Simulation summary

Crystal & Space group & Case & Functional & Remark & Result \\
\hline
YScAs$_{2}$ & R$\bar{3}$m & lattice parameters set to YScSb$_{2}$ values & WC & - & density of states within about 0.2 eV of the Fermi level 0.121 states/eV per atom \\
Ga7NAs6 & R3m & - & PET-OMat-S (machine-learned potential) & - & shear modulus (Hill average) 28.99 GPa; Young's modulus (Hill average) 75.32 GPa; elastic constant C11 95.76 GPa; elastic constant C12 55.52 GPa; elastic constant C13 30.35 GPa; elastic constant C33 139.7 GPa \\
MgMnO$_{3}$ & R$\bar{3}$ & - & HSE06 hybrid DFT & not the ground state & formation energy -2.2 eV/atom \\
NiPtSb$_{2}$ & P$\bar{3}$m1 & - & r2SCAN+rVV10 & - & volume 19 Å³/atom \\